Simulation summary

crystal; symmetry; observed; functional; result
ZrFe4Au; F-43m; -; r2SCAN meta-GGA; "reflectance (λ = 450 nm) 53 %; reflectance (λ = 550 nm) 60 %; reflectance (λ = 633 nm) 62 %; reflectance (λ = 650 nm) 62 %"
C10H8F5O4Re; P-1; -; r2SCAN+rVV10; "mean Bader basin volume V_Bader of Re 10.0 Å³; mean Bader basin volume V_Bader of H 6.4 Å³; mean Bader basin volume V_Bader of C 8.3 Å³; mean Bader basin volume V_Bader of O 14.0 Å³; mean Bader basin volume V_Bader of F 14.8 Å³"
TlH2PO4; P21/c; density 4.726 g/cm³ (monoclinic); r2SCAN meta-GGA; "hull distance 6 meV per atom; cohesive energy 4.35 eV atom⁻¹; mass density 4.87 g/cc; energy of formation including the spin-orbit interaction -1.636 eV atom⁻¹"
SrCu4Al2; I4/mcm; -; r2SCAN meta-GGA; "EFG Vzz (Sr) 11.7 ×10²¹ V/m²; EFG asymmetry parameter η at the Sr site 0.00; magnitude of CQ(Sr) 86.1 MHz; highest ν_NQR(Sr) 14.3 MHz; EFG Vzz (Cu) -3.00 ×10²¹ V/m²; EFG asymmetry parameter η at the Cu site 0.27"
Na4Co7O14; P-6; -; r2SCAN+U; "electron DOS effective mass 14 m_0; NC (300 K) 1.3e+21 cm⁻³; ΔE to next CB (same spin) 0.02 eV; hole effective mass 11 m_0; hole density-of-states effective mass 7.0 m_0; VB effective density of states at room temperature 4.7e+20 cm⁻³"
Y4Ga2O9; P21/c; -; r2SCAN meta-GGA; "electron DOS effective mass 0.49 m_0; NC (300 K) 8.6e+18 cm⁻³; energy of the next conduction band above the lowest one 0.85 eV; hole effective mass 2.0 m_0; hole density-of-states effective mass 3.2 m_0; VB effective density of states at room temperature 1.4e+20 cm⁻³"
Na2FeF6; I4/mmm; -; HSE06 hybrid DFT; calculated bandgap 1.79 eV
Sn2VF6; C2/m; -; r2SCAN + SOC; "magnetic anisotropy energy density 0.042 MJ/m³; anisotropy energy E_ani 0.034 meV per magnetic atom"
Rb2Mg(CO3)2; R-3m; -; r2SCAN meta-GGA; incompressibility 55 GPa
Sc5Pt2Au2; Cmce; -; r2SCAN meta-GGA; "mean atoms-in-molecules (AIM) charge on Sc 1.61 e; mean atoms-in-molecules (AIM) charge on Pt -2.12 e; mean atoms-in-molecules (AIM) charge on Au -1.92 e"
ZrNbCu2Sn4; P4mm; -; r2SCAN meta-GGA; "minimum copper–tin bond distance d_min 2.60 angstrom; first-neighbor distance r(Sn–Sn) 2.89 angstrom; minimum niobium–tin bond distance d_min 2.98 angstrom; minimum zirconium–tin bond distance d_min 2.99 angstrom"
Na4Np3TaN8; R-3m; -; r2SCAN meta-GGA; current spin polarisation P 100 %
Ba3CeHf2O9; P-3m1; -; HSE06 hybrid DFT; calculated bandgap 4.30 eV
C10H16Cl2Si2; P2_1/c; -; r2SCAN+rVV10 shifted to the HSE06 gap; "refractive index extrapolated to infinite wavelength 1.68; ε∞ 2.82; n at 589 nm 1.71; optical anisotropy Δn in the long-wavelength limit 0.040; Δn(589 nm) 0.043; Abbe coefficient 32"
ZrGeSb; P4/nmm; -; r2SCAN meta-GGA; "first-neighbor distance r(Ge–Ge) 2.71 angstrom; minimum zirconium–germanium bond distance d_min 2.89 angstrom; minimum zirconium–antimony bond distance d_min 2.96 angstrom"
Cs2ZrBr5Cl; I4mm; -; r2SCAN+rVV10 shifted to the HSE06 gap; "direct absorption edge (α = 1 μm⁻¹) 3.98 eV; calculated absorption threshold measured from the band-gap energy 0.15 eV; direct absorption edge (α = 10 μm⁻¹) 4.21 eV; α at 589 nm (direct transitions only) 0.00 per μm; ideal PCE at 0.5 μm absorber thickness (direct transitions only) 0.0 %"